Relaxed structures from a DFT study of interstitial Mn at the Frank partial of interstitial type in Si (Fd-3m)

They can include metastable forms and reference structures, such as a clean host or a free molecule. Learned potentials proposed many of the starting structures, and made any amorphous part.

The defect in the dipole's cell (MnSi624, charge +1, net moment 4 μB), relaxed in r2SCAN:
625
Lattice="20.0514 -20.3168 -0.0005 20.2121 20.3168 -0.0013 0 0 15.3992" pbc="T T T"
Si 25.356 -12.402 0.019
Si 18.649 -9.763 0.016
Si 14.12 -9.163 0.001
Si 20.898 -9.017 0.037
Si 14.137 -6.772 0.04
Si 25.538 6.843 0.003
Si 18.799 9.016 0.036
Si 21.045 9.771 0.013
Si 14.343 12.38 0.014
Si 25.371 -10.061 0.056
Si 27.656 -9.537 0.1
Si 27.654 -7.157 0.114
Si 20.922 -6.666 0.077
Si 29.924 -6.601 0.118
Si 23.201 -5.981 0.098
Si 16.372 -5.901 0.065
Si 29.947 -4.216 0.149
Si 23.243 -3.605 0.138
Si 16.386 -3.522 0.116
Si 11.802 -2.812 0.117
Si 18.665 -2.742 0.127
Si 21.034 2.749 0.123
Si 27.893 2.829 0.125
Si 23.308 3.537 0.108
Si 16.453 3.597 0.137
Si 23.322 5.922 0.057
Si 16.496 5.972 0.097
Si 9.777 6.551 0.13
Si 18.774 6.665 0.075
Si 12.042 7.128 0.117
Si 12.041 9.508 0.1
Si 14.325 10.038 0.055
Si 25.53 -2.903 0.164
Si 18.715 -0.37 0.191
Si 20.991 0.375 0.19
Si 14.167 2.886 0.165
Si 9.757 4.155 0.175
Si 25.513 -0.479 0.275
Si 14.178 0.467 0.278
Si 11.917 -0.299 0.424
Si 27.77 0.274 0.44
Si 8.299 -1.338 1.469
Si 31.316 1.321 1.472
Si 6.012 -1.137 1.594
Si 33.753 -1.117 1.643
Si 33.628 1.151 1.629
Si 35.861 -1.953 1.73
Si 5.95 1.124 1.652
Si 3.839 1.953 1.737
Si 37.801 1.976 1.735
Si 22.087 18.349 1.731
Si 19.94 19.156 1.75
Si 19.738 -19.151 1.752
Si 17.559 -16 1.836
Si 6.386 -4.763 1.837
Si 8.505 -3.632 1.837
Si 22.13 16.008 1.832
Si 24.116 -16.066 1.868
Si 19.754 -15.208 1.854
Si 26.441 -13.259 1.943
Si 13.083 -13.201 1.863
Si 19.752 -12.878 1.896
Si 15.269 -12.232 1.885
Si 21.987 -12.152 1.918
Si 15.275 -9.873 1.923
Si 10.812 -9.557 1.884
Si 17.505 -9.021 1.944
Si 10.857 -7.182 1.881
Si 33.341 -4.768 1.885
Si 35.628 -4.254 1.866
Si 31.17 3.669 1.864
Si 6.361 4.733 1.897
Si 33.309 4.783 1.851
Si 26.687 6.138 1.924
Si 28.833 7.254 1.861
Si 22.194 9.036 1.941
Si 28.884 9.626 1.876
Si 24.419 9.901 1.918
Si 17.708 12.148 1.918
Si 24.43 12.256 1.883
Si 19.94 12.881 1.894
Si 13.259 13.227 1.938
Si 26.614 13.229 1.861
Si 19.938 15.212 1.852
Si 28.741 -10.454 2.029
Si 22.008 -9.818 1.959
Si 24.284 -9.197 1.984
Si 31.007 -7.519 2.036
Si 24.303 -6.835 2.019
Si 17.522 -6.658 1.986
Si 26.585 -6.229 2.044
Si 12.982 -6.027 1.967
Si 19.784 -5.886 2.005
Si 12.97 -3.593 2.032
Si 19.817 -3.521 2.047
Si 15.232 -2.739 2.048
Si 24.46 2.764 2.042
Si 19.883 3.528 2.045
Si 26.674 3.737 1.951
Si 19.915 5.891 2.003
Si 13.11 6.196 2.045
Si 22.174 6.674 1.981
Si 15.389 6.816 2.019
Si 8.694 7.484 2.04
Si 15.413 9.178 1.983
Si 17.686 9.812 1.959
Si 10.958 10.422 2.029
Si 26.617 -3.824 2.078
Si 28.919 -3.266 2.109
Si 22.106 -2.791 2.066
Si 22.134 -0.411 2.124
Si 17.575 0.417 2.122
Si 17.597 2.793 2.065
Si 10.792 3.149 2.134
Si 13.072 3.791 2.081
Si 15.308 -0.345 2.175
Si 24.404 0.358 2.172
Si 28.813 -0.862 2.411
Si 10.879 0.713 2.424
Si 30.959 -0.17 3.262
Si 8.825 -0.07 3.333
Si 5.035 -1.926 3.541
Mn 29.496 1.691 3.505
Si 32.67 -1.702 3.6
Si 2.88 -1.16 3.646
Si 36.796 1.163 3.648
Si 7.15 1.593 3.572
Si 34.64 1.944 3.555
Si 20.753 -18.346 3.68
Si 36.842 -1.15 3.664
Si 2.84 1.152 3.662
Si 18.93 18.35 3.679
Si 20.829 -16.005 3.774
Si 23.046 -15.268 3.796
Si 16.473 -15.228 3.768
Si 23.076 -12.956 3.84
Si 16.431 -12.907 3.808
Si 18.644 -12.103 3.825
Si 11.971 -10.185 3.814
Si 9.709 -6.535 3.8
Si 5.182 -4.214 3.753
Si 9.729 -4.146 3.785
Si 32.263 -3.959 3.824
Si 7.444 3.877 3.818
Si 34.516 4.235 3.762
Si 29.968 4.371 3.801
Si 30.018 6.714 3.79
Si 32.161 7.784 3.792
Si 25.576 9.199 3.849
Si 27.74 10.261 3.812
Si 21.052 12.111 3.823
Si 27.785 12.624 3.792
Si 23.262 12.925 3.804
Si 16.617 12.951 3.84
Si 23.226 15.245 3.763
Si 16.647 15.266 3.796
Si 18.862 16.008 3.773
Si 25.357 -12.402 3.869
Si 25.372 -10.06 3.907
Si 18.648 -9.763 3.867
Si 14.132 -9.144 3.851
Si 20.897 -9.018 3.887
Si 14.142 -6.759 3.89
Si 20.92 -6.669 3.927
Si 23.199 -5.988 3.948
Si 16.377 -5.895 3.915
Si 27.817 3.267 3.937
Si 23.324 5.922 3.911
Si 16.496 5.972 3.947
Si 18.774 6.665 3.925
Si 25.552 6.81 3.884
Si 18.799 9.016 3.886
Si 21.046 9.771 3.864
Si 14.325 10.04 3.907
Si 14.342 12.382 3.87
Si 27.658 -9.537 3.951
Si 27.655 -7.156 3.968
Si 29.926 -6.596 3.982
Si 29.946 -4.205 4.033
Si 23.24 -3.614 3.987
Si 16.388 -3.517 3.966
Si 25.526 -2.915 4.015
Si 11.802 -2.812 3.968
Si 18.666 -2.74 3.976
Si 18.716 -0.369 4.039
Si 20.991 0.377 4.039
Si 21.035 2.749 3.974
Si 14.167 2.887 4.015
Si 23.308 3.541 3.962
Si 16.453 3.597 3.987
Si 9.757 4.155 4.025
Si 9.777 6.551 3.98
Si 12.043 7.128 3.967
Si 12.041 9.508 3.951
Si 25.518 -0.496 4.12
Si 14.178 0.467 4.128
Si 11.916 -0.299 4.274
Si 27.816 0.057 4.317
Si 8.299 -1.338 5.32
Si 31.361 1.322 5.334
Si 6.011 -1.137 5.444
Si 33.656 1.148 5.448
Si 5.95 1.124 5.502
Si 19.739 -19.151 5.599
Si 35.865 -1.956 5.6
Si 33.76 -1.116 5.553
Si 3.839 1.953 5.587
Si 37.803 1.976 5.583
Si 22.087 18.349 5.58
Si 19.94 19.156 5.6
Si 24.116 -16.066 5.718
Si 17.56 -16 5.688
Si 19.754 -15.208 5.705
Si 13.084 -13.196 5.718
Si 19.752 -12.878 5.747
Si 15.269 -12.229 5.737
Si 10.812 -9.56 5.742
Si 10.857 -7.184 5.737
Si 6.386 -4.763 5.688
Si 35.631 -4.257 5.721
Si 8.505 -3.632 5.688
Si 31.182 3.666 5.672
Si 6.36 4.733 5.747
Si 33.308 4.792 5.689
Si 28.835 7.243 5.745
Si 28.885 9.618 5.743
Si 24.429 12.256 5.734
Si 19.94 12.881 5.745
Si 26.614 13.229 5.713
Si 19.938 15.212 5.702
Si 22.13 16.008 5.683
Si 26.441 -13.26 5.793
Si 21.987 -12.152 5.768
Si 15.276 -9.871 5.774
Si 22.008 -9.818 5.81
Si 24.283 -9.197 5.835
Si 17.505 -9.02 5.795
Si 17.522 -6.658 5.837
Si 12.982 -6.028 5.819
Si 33.344 -4.769 5.762
Si 26.699 6.101 5.833
Si 22.175 6.673 5.834
Si 22.194 9.035 5.793
Si 15.413 9.179 5.835
Si 17.686 9.812 5.809
Si 24.418 9.901 5.772
Si 17.708 12.148 5.768
Si 13.259 13.226 5.801
Si 28.741 -10.454 5.88
Si 31.008 -7.521 5.894
Si 24.304 -6.836 5.87
Si 26.584 -6.226 5.896
Si 19.784 -5.886 5.856
Si 26.618 -3.823 5.934
Si 12.97 -3.593 5.883
Si 19.817 -3.522 5.897
Si 22.106 -2.793 5.914
Si 15.232 -2.739 5.898
Si 17.597 2.793 5.915
Si 24.456 2.753 5.893
Si 19.883 3.528 5.896
Si 26.685 3.678 5.94
Si 13.072 3.791 5.931
Si 19.915 5.891 5.854
Si 13.11 6.196 5.896
Si 15.389 6.816 5.87
Si 8.694 7.484 5.89
Si 10.958 10.42 5.881
Si 28.909 -3.241 6.015
Si 22.135 -0.414 5.967
Si 15.308 -0.345 6.025
Si 17.575 0.417 5.971
Si 24.405 0.35 6.019
Si 10.792 3.149 5.984
Si 28.827 -0.843 6.328
Si 10.878 0.713 6.274
Si 8.825 -0.069 7.183
Si 30.852 0.04 7.197
Si 5.034 -1.926 7.391
Si 32.536 -1.609 7.449
Si 7.149 1.593 7.422
Si 34.638 1.936 7.401
Si 20.751 -18.346 7.529
Si 2.879 -1.159 7.495
Si 36.853 -1.148 7.523
Si 2.839 1.153 7.511
Si 36.795 1.165 7.495
Si 18.937 18.35 7.533
Si 20.829 -16.005 7.625
Si 23.046 -15.268 7.646
Si 16.463 -15.231 7.617
Si 5.182 -4.215 7.604
Si 9.729 -4.145 7.636
Si 29.964 4.16 7.634
Si 34.504 4.229 7.606
Si 29.994 6.559 7.644
Si 32.125 7.724 7.646
Si 27.785 12.627 7.645
Si 23.226 15.245 7.614
Si 16.648 15.263 7.649
Si 18.862 16.007 7.624
Si 23.076 -12.956 7.69
Si 16.431 -12.909 7.659
Si 25.356 -12.402 7.719
Si 18.644 -12.103 7.676
Si 11.958 -10.227 7.665
Si 18.649 -9.763 7.717
Si 14.119 -9.164 7.702
Si 20.898 -9.016 7.738
Si 14.137 -6.772 7.74
Si 9.709 -6.533 7.652
Si 32.251 -3.899 7.672
Si 7.443 3.877 7.668
Si 18.799 9.016 7.736
Si 25.573 9.208 7.707
Si 21.046 9.771 7.715
Si 27.737 10.266 7.669
Si 21.052 12.111 7.674
Si 14.343 12.379 7.727
Si 16.618 12.949 7.691
Si 23.262 12.924 7.656
Si 25.371 -10.06 7.758
Si 27.657 -9.536 7.802
Si 27.655 -7.156 7.819
Si 20.923 -6.666 7.777
Si 29.926 -6.601 7.841
Si 23.202 -5.981 7.798
Si 16.372 -5.901 7.765
Si 23.244 -3.604 7.837
Si 16.386 -3.522 7.816
Si 11.802 -2.813 7.819
Si 18.664 -2.743 7.826
Si 21.035 2.747 7.825
Si 27.902 2.813 7.808
Si 23.31 3.534 7.816
Si 16.453 3.597 7.837
Si 23.326 5.918 7.763
Si 16.497 5.972 7.798
Si 9.777 6.551 7.83
Si 18.774 6.665 7.776
Si 25.548 6.824 7.752
Si 12.042 7.128 7.818
Si 12.041 9.507 7.803
Si 14.325 10.038 7.76
Si 29.947 -4.216 7.899
Si 25.53 -2.9 7.865
Si 18.716 -0.371 7.887
Si 20.993 0.374 7.886
Si 14.167 2.886 7.865
Si 9.757 4.155 7.875
Si 25.519 -0.477 7.975
Si 14.178 0.467 7.977
Si 11.916 -0.299 8.124
Si 27.78 0.275 8.121
Si 8.299 -1.337 9.17
Si 31.38 1.339 9.177
Si 6.012 -1.135 9.293
Si 33.667 1.139 9.305
Si 19.737 -19.149 9.45
Si 35.847 -1.956 9.442
Si 33.739 -1.123 9.371
Si 5.947 1.125 9.352
Si 3.835 1.953 9.439
Si 37.801 1.977 9.433
Si 22.088 18.352 9.431
Si 17.556 -15.999 9.537
Si 6.386 -4.762 9.539
Si 8.505 -3.631 9.538
Si 31.187 3.639 9.537
Si 33.302 4.779 9.54
Si 22.129 16.012 9.531
Si 19.941 19.158 9.454
Si 24.115 -16.066 9.569
Si 19.751 -15.207 9.554
Si 26.441 -13.259 9.643
Si 13.081 -13.21 9.566
Si 19.753 -12.877 9.597
Si 15.263 -12.234 9.586
Si 21.988 -12.15 9.618
Si 15.274 -9.876 9.624
Si 10.81 -9.572 9.589
Si 17.502 -9.022 9.645
Si 10.857 -7.193 9.585
Si 33.336 -4.748 9.601
Si 35.628 -4.256 9.57
Si 6.36 4.733 9.597
Si 28.84 7.21 9.58
Si 22.194 9.033 9.643
Si 28.889 9.593 9.584
Si 24.416 9.904 9.627
Si 17.708 12.147 9.618
Si 24.428 12.258 9.587
Si 19.939 12.882 9.594
Si 13.255 13.243 9.647
Si 26.613 13.23 9.565
Si 19.938 15.212 9.552
Si 28.741 -10.454 9.73
Si 22.01 -9.816 9.659
Si 24.285 -9.192 9.684
Si 31.007 -7.521 9.748
Si 24.307 -6.828 9.719
Si 17.52 -6.66 9.686
Si 26.588 -6.215 9.745
Si 12.98 -6.033 9.668
Si 19.783 -5.888 9.705
Si 12.97 -3.597 9.733
Si 19.815 -3.524 9.747
Si 15.231 -2.741 9.748
Si 24.469 2.744 9.743
Si 19.884 3.526 9.746
Si 26.728 3.604 9.724
Si 19.916 5.89 9.704
Si 26.718 6.049 9.659
Si 13.11 6.194 9.745
Si 22.176 6.67 9.685
Si 15.389 6.815 9.72
Si 8.694 7.485 9.74
Si 15.413 9.177 9.685
Si 17.685 9.812 9.658
Si 10.959 10.42 9.734
Si 26.623 -3.807 9.781
Si 28.902 -3.171 9.837
Si 22.102 -2.794 9.765
Si 22.127 -0.417 9.82
Si 17.575 0.416 9.82
Si 17.597 2.792 9.765
Si 10.792 3.149 9.834
Si 13.072 3.789 9.78
Si 15.308 -0.346 9.874
Si 24.391 0.347 9.87
Si 28.813 -0.728 10.129
Si 10.879 0.713 10.124
Si 8.825 -0.068 11.032
Si 30.859 0.065 11.039
Si 5.036 -1.922 11.241
Si 32.533 -1.598 11.286
Si 2.881 -1.158 11.346
Si 36.798 1.165 11.349
Si 7.149 1.594 11.271
Si 34.644 1.934 11.253
Si 20.744 -18.345 11.383
Si 36.841 -1.149 11.366
Si 2.833 1.154 11.364
Si 18.928 18.35 11.381
Si 20.826 -16.004 11.475
Si 23.044 -15.268 11.496
Si 16.461 -15.231 11.467
Si 23.077 -12.955 11.54
Si 16.429 -12.91 11.507
Si 18.643 -12.103 11.525
Si 11.956 -10.232 11.514
Si 9.709 -6.539 11.499
Si 5.179 -4.21 11.452
Si 9.729 -4.149 11.485
Si 32.249 -3.886 11.519
Si 7.444 3.877 11.518
Si 29.961 4.164 11.484
Si 34.505 4.225 11.456
Si 29.988 6.556 11.496
Si 32.121 7.72 11.492
Si 25.58 9.184 11.546
Si 27.742 10.249 11.511
Si 21.05 12.112 11.522
Si 27.787 12.615 11.491
Si 16.618 12.949 11.54
Si 23.257 12.934 11.502
Si 16.649 15.263 11.496
Si 23.222 15.252 11.462
Si 18.861 16.008 11.473
Si 25.357 -12.4 11.568
Si 25.372 -10.058 11.606
Si 18.649 -9.763 11.566
Si 14.117 -9.166 11.551
Si 20.898 -9.016 11.587
Si 14.136 -6.774 11.59
Si 20.923 -6.665 11.626
Si 23.202 -5.979 11.647
Si 16.371 -5.903 11.615
Si 23.329 5.911 11.611
Si 16.496 5.97 11.647
Si 18.772 6.665 11.624
Si 25.563 6.788 11.583
Si 18.798 9.016 11.586
Si 21.043 9.771 11.563
Si 14.324 10.043 11.607
Si 14.341 12.386 11.57
Si 27.658 -9.533 11.65
Si 27.655 -7.151 11.666
Si 29.92 -6.575 11.68
Si 29.938 -4.176 11.726
Si 23.244 -3.603 11.687
Si 16.385 -3.523 11.665
Si 25.53 -2.895 11.714
Si 11.802 -2.814 11.667
Si 18.663 -2.744 11.676
Si 18.713 -0.372 11.739
Si 20.988 0.373 11.738
Si 21.038 2.745 11.674
Si 27.892 2.823 11.664
Si 14.166 2.885 11.715
Si 23.316 3.529 11.662
Si 16.452 3.595 11.686
Si 9.757 4.155 11.725
Si 9.777 6.55 11.68
Si 12.043 7.125 11.667
Si 12.043 9.503 11.651
Si 25.516 -0.472 11.823
Si 14.178 0.466 11.827
Si 11.917 -0.3 11.974
Si 27.772 0.299 11.972
Si 8.3 -1.336 13.018
Si 31.378 1.347 13.021
Si 6.012 -1.136 13.144
Si 33.731 -1.122 13.216
Si 5.949 1.125 13.202
Si 33.664 1.14 13.156
Si 19.73 -19.149 13.305
Si 35.841 -1.955 13.29
Si 3.837 1.953 13.287
Si 37.791 1.976 13.291
Si 22.088 18.351 13.279
Si 19.942 19.157 13.298
Si 24.115 -16.065 13.418
Si 17.553 -15.999 13.387
Si 19.75 -15.208 13.404
Si 13.081 -13.208 13.413
Si 19.752 -12.877 13.446
Si 15.264 -12.233 13.435
Si 10.811 -9.572 13.437
Si 10.858 -7.193 13.434
Si 6.386 -4.76 13.384
Si 33.336 -4.746 13.444
Si 35.628 -4.256 13.417
Si 8.505 -3.631 13.385
Si 31.187 3.644 13.386
Si 6.36 4.733 13.446
Si 33.302 4.781 13.39
Si 28.841 7.211 13.432
Si 28.89 9.593 13.436
Si 24.426 12.263 13.424
Si 19.94 12.881 13.444
Si 26.612 13.232 13.406
Si 19.938 15.212 13.401
Si 22.129 16.011 13.383
Si 26.441 -13.259 13.492
Si 21.987 -12.151 13.467
Si 15.274 -9.876 13.472
Si 22.009 -9.816 13.509
Si 24.285 -9.192 13.533
Si 17.503 -9.022 13.494
Si 17.52 -6.66 13.535
Si 12.98 -6.032 13.517
Si 26.717 6.054 13.514
Si 22.173 6.672 13.528
Si 22.192 9.034 13.489
Si 15.413 9.177 13.532
Si 17.686 9.812 13.508
Si 24.412 9.911 13.455
Si 17.708 12.147 13.467
Si 13.255 13.243 13.493
Si 28.741 -10.454 13.578
Si 31.007 -7.521 13.581
Si 24.306 -6.829 13.569
Si 26.587 -6.216 13.594
Si 19.783 -5.887 13.555
Si 26.621 -3.809 13.628
Si 12.97 -3.596 13.582
Si 19.815 -3.524 13.597
Si 22.103 -2.794 13.615
Si 15.231 -2.741 13.597
Si 24.468 2.745 13.596
Si 17.596 2.792 13.614
Si 19.883 3.526 13.593
Si 26.726 3.609 13.579
Si 13.072 3.789 13.631
Si 19.914 5.89 13.551
Si 13.11 6.194 13.595
Si 15.389 6.815 13.568
Si 8.694 7.485 13.589
Si 10.958 10.421 13.575
Si 28.899 -3.173 13.684
Si 22.126 -0.417 13.671
Si 15.308 -0.346 13.725
Si 24.391 0.347 13.721
Si 17.575 0.416 13.672
Si 10.792 3.149 13.684
Si 28.798 -0.729 13.973
Si 10.879 0.713 13.973
Si 8.825 -0.069 14.882
Si 30.846 0.057 14.87
Si 5.035 -1.926 15.091
Si 32.526 -1.601 15.132
Si 7.15 1.594 15.121
Si 34.617 1.933 15.116
Si 20.751 -18.346 15.23
Si 2.88 -1.159 15.196
Si 36.851 -1.148 15.205
Si 2.838 1.153 15.212
Si 36.78 1.165 15.208
Si 18.936 18.35 15.226
Si 20.828 -16.005 15.323
Si 23.045 -15.268 15.345
Si 16.46 -15.232 15.319
Si 9.709 -6.531 15.345
Si 5.182 -4.215 15.302
Si 9.729 -4.144 15.333
Si 29.962 4.161 15.337
Si 34.501 4.227 15.308
Si 29.996 6.562 15.349
Si 32.127 7.725 15.34
Si 27.784 12.631 15.335
Si 23.226 15.245 15.312
Si 16.647 15.264 15.344
Si 18.861 16.008 15.322
Si 23.076 -12.956 15.389
Si 16.43 -12.909 15.355
Si 18.643 -12.104 15.374
Si 11.959 -10.227 15.363
Si 32.253 -3.894 15.366
Si 7.444 3.877 15.368
Si 25.568 9.221 15.38
Si 27.736 10.271 15.35
Si 21.052 12.111 15.372
Si 16.618 12.95 15.389
Si 23.262 12.924 15.352
